DFT results

[r2SCAN+rVV10] C10H13N2O7Re in P-1, No. 2: energy above hull = 136 meV/atom, cohesive energy = 4.96 eV/atom, density = 2.45 g/cm³, formation energy with spin-orbit coupling = -0.563 eV/atom
[r2SCAN+U] Mg3Ti9O20 (magnesium titanium oxide) in P1, No. 1: electron density of states mass = 4.9 m_e, effective density of conduction states at 300 K = 2.7e+20 per cm³, distance to the next conduction band of its spin = 0.04 eV, distance to the conduction bottom of the other spin = 0.04 eV, hole mass = 35 m_e, hole density of states mass = 7.8 m_e
[r2SCAN shifted to the HSE06 gap+SOC] CuAsTeSe in R3m, No. 160: calculated onset above band gap = 0.28 eV, onset of direct absorption at 10 per μm = 0.94 eV, direct absorption at 589 nm = 50 per μm, efficiency of an ideal solar cell 0.5 μm thick by direct absorption = 11.7 %
[r2SCAN] intermetallic V2WRu9 in R3m, No. 160: mean Bader basin volume (V) = 9.2 Å³, mean Bader basin volume (W) = 12.9 Å³, mean Bader basin volume (Ru) = 14.8 Å³